- amorphous ternary oxide containing indium and zinc in a mole ratio of 5 to 1, In atom (bonded to 5 O; 3.72 Å from the defect) at an O vacancy (charge 0; the missing O was bonded to 1 In and 2 Zn; nearest metals In at 1.7 Å, Zn at 1.7 Å, Zn at 2.6 Å, In at 3.5 Å and In at 3.6 Å): LAK on r²SCAN geometries (remark: such values missed their lab check, which had only other elements; a learned potential made the glass) C_Q (e²qQ/h) of ¹¹⁵In 221 MHz
- the Si-terminated fluorite NiSi2(111) / 4 atomic planes of bcc Ta(110) / Si-terminated fluorite NiSi2(111) junction, listed from the bottom up, matched at 5:8:5 surface cells, strained by up to 1.2%, each crystal's close-packed rows turned from the last one's by 25° then 25°, the two leads aligned: LAK + Landauer transport (remark: the same calculation in r2SCAN missed its lab check on sharp joins of pure metals; an idealized interface) area-specific resistance 4.22 fΩ m², average probability of electron reflection 70.2 %, conductance per area from the Landauer formula 0.1665 ×10¹⁵ S/m²
- bilayer of α-In2Se3-type Ga2Se3 (fourfold side down) on α-In2Se3-type Ga2Se3 (fourfold side up) in AcBbA CbBaC stacking, sites lettered from the bottom, anions in capitals: rev-vdW-DF2 with spin-orbit coupling (remark: not checked against measurements) valence band edge relative to the vacuum level above the top surface (at 0.29 of the distance from Γ to M) -6.158 eV, fraction of the VBM state localized on layer 1 from the bottom 50 %, fraction of the VBM state localized on layer 2 from the bottom 50 %, conduction band edge at Γ with respect to the vacuum level above the slab -5.477 eV, contribution of layer 1 from the bottom to the conduction band minimum 50 %, contribution of layer 2 from the bottom to the conduction band minimum 50 %
- Al-doped wurtzite Ga₀.₇₅Sc₀.₂₅N with Al on 8.33% of cation sites, stress-free, one quasi-random Ga32Sc12Al4N48 cell, lowest unconstrained path found for polarization reversal in 48 formula units: PBEsol (remark: not checked against measurements) ΔEsw (switching barrier) 85.7 meV per formula unit
- amorphous ternary oxide containing gallium and zinc in a mole ratio of 2 to 1, Ga atom (neighbours O at 1.82, 1.85, 1.86 and 1.89 Å; nearest metal Ga at 3.03 Å; 4.31 Å from the defect) at an O vacancy (charge +1; the missing O was bonded to 2 Ga and 1 Zn; nearest metals Zn at 1.6 Å, Ga at 1.7 Å, Ga at 3.1 Å, Ga at 3.3 Å and Ga at 3.3 Å): HSE06 on r²SCAN geometries (remark: not checked against measurements; a learned potential made the glass; this method's Ga and In couplings were 30 to 70% too small in two measured radicals; the isotropic part lacks core polarization; this form is never the stable one in HSE06) isotropic hyperfine coupling a_iso of gallium-69 115 MHz, smallest-magnitude ⁶⁹Ga A-tensor principal value 111 MHz, principal value of A(⁶⁹Ga) with the second-largest magnitude 111 MHz, ⁶⁹Ga hyperfine coupling Azz (largest-magnitude principal value) 124 MHz
- anatase-type TiO₂ with Sn occupying 2 of the Ti sites in 8 formula units, one quasi-random cell, stress-free, space group C2/m: HSE06 on r²SCAN+rVV10 geometries (remark: not checked against measurements) theoretical energy gap 3.83 eV
- gas-phase dissociative ionization e⁻ + MoMeF3 → MoF3⁺ + CH3 + 2 e⁻: PBE0-D3(BJ)//ωB97X-D3(BJ) (remark: not checked against measurements) thermodynamic energy threshold E_thr at 0 K 11.78 eV
- Ir [Fm-3m], cleavage through a sheet of interstitial H in the (111) plane, 3.91 H per nm² or 1 per 4 primitive cells of the plane, neutral cell, cut between atomic planes 2.22 Å apart: RPBE on rescaled r²SCAN geometries (remark: not checked against measurements) change in the work of rigid separation from the pure host value, per hydrogen atom -1.26 eV, peak cohesive stress in unrelaxed cleavage, approximated by the stress at r2SCAN's peak-stress opening 32.0 GPa, relative change in peak traction compared with the pure crystal, estimated at the r2SCAN peak opening -14.3 %
- c-Si, substitutional N atom adjacent to a substitutional Au atom, charge -1, spin 1/2, about Cs symmetry: r²SCAN on HSE06 geometries total spin population on the Au atoms 0.20 electrons, total spin population on the N atoms 0.01 electrons, total spin population on the Si atoms 0.80 electrons
- Mg segregated at the Σ3 (111)[1-10] symmetric tilt grain boundary in fcc Al, substituting for Al on the boundary plane, one solute atom per 0.83 nm²: r²SCAN (remark: this method missed its lab check) energy change on moving the solute from a substitutional site in bulk Al to the segregation site 0.01 eV
- gas-phase dissociative electron attachment e⁻ + GaMe2(O2CH) → GaMe(O2CH)⁻ + CH3: CCSD(T)//ωB97X-D3(BJ) (remark: not checked against measurements) thermodynamic energy threshold E_thr at 0 K 1.73 eV
- the gas-phase dissociative electron attachment e⁻ + COI2 → CI2⁻ + O: r²SCAN-D4//ωB97X-D3(BJ) (remark: not checked against measurements) thermodynamic energy threshold E_thr at 0 K 5.10 eV
- gaseous B(NCO)3, name: tris(isocyanato)borane: ωB97X-D3(BJ) E_ZPE 1.268 eV
- Co(CH₂CHCH₂)(CO)₂ on the Al/Co-terminated (110) surface of CoAl: rev-vdW-DF2 (remark: this method missed its lab check) formation energy (reference phases: Co(s), CH₄(g), H₂O(g), H₂(g)) 4.35 eV
- O_i in low-density a-InGaZnO₄ (ρ = 4.75 g/cm³), at a site where it rests at charge 0 as a peroxide ion, with O bonded to Ga at 1.90 Å, In at 2.28 Å, and O bonded to Zn at 2.15 Å, In at 2.25 Å, In at 2.26 Å, Fermi level at the conduction band minimum, against ½O2: DD-PBE0 (remark: a learned potential made the glass; not checked against measurements, and a related check on crystals missed; one site in one model) defect formation energy E^f[X^q] for q = 0 0.84 eV
- ligand exchange [TiO(SO₄)(H₂O)₄] + HSO₄⁻ + H⁺ → [Ti(SO₄)₂(H₂O)₄] + H₂O in water, ligand, in any protonation state: sulfate: ωB97M-V/C-PCM//B3LYP-D4 with no outer waters and a literature proton hydration energy (remark: not checked against measurements, and ωB97M-V/SMD's mean absolute error on binding constants is 8.1 log units) base-10 logarithm of the equilibrium constant at 25 °C -8.6